Computed values

Q: What does DFT (r2SCAN) give for interstitial Ta at the Frank partial of vacancy type in Si in Fd-3m, no. 227 (Burgers vector 1/3⟨111⟩, line along ⟨110⟩, fault plane (111), core structure: 5/7 ring, with every atom fourfold, one defect per 15.4 Å of line)?
A: The dNN(Ta) at the dislocation core, q = 0 is 2.44 Å, the Loewdin partial charge of the tantalum atom at the dislocation core, for overall defect charge 0 is 0.16 e, the Hirshfeld magnetic moment of Ta at the dislocation core in charge state 0 is 0.26 μ_B, the core-centre distance of the minimum-energy site, charge 0 is 1.7 Å and the excess Voronoi volume of its most stable site in the clean dislocation core, for charge state 0 is 2.8 %.

Q: What does DFT-PBEsol give for Ta replacing Mo at a ⟨100⟩ dislocation of edge character in Mo in Im-3m, no. 229 (slip vector ⟨100⟩ on (011), line sense along ⟨011⟩, one defect per 8.9 Å of dislocation length)?
A: The nearest-neighbor distance of Ta in the bulk is 2.73 Å and the Löwdin atomic charge on Ta (bulk) is 0.03 e.